Simulation summary

[r²SCAN] Ar at the [1-210](10-12) STGB in hcp Ru (tilt axis [1-210], boundary plane (10-12)), one solute atom per 0.69 nm² (remark: not checked against measurements): free-surface segregation energy from a substitutional site in bulk Ru (negative if bound) (solute left where the cleavage finds it) = -6.90 eV
[r²SCAN] F at the coincidence interface of Ru(0001) with TiN(001), one solute atom per 1.01 nm², matched at 16:11 surface cells, rotated by 4.3°, TiN strained by 3.1% and -0.2% (remark: not checked against measurements; an idealized interface, with no sites tried inside the TiN): free-surface segregation energy from a substitutional site in bulk Ru (negative if bound) (solute on the TiN fracture surface) = -6.32 eV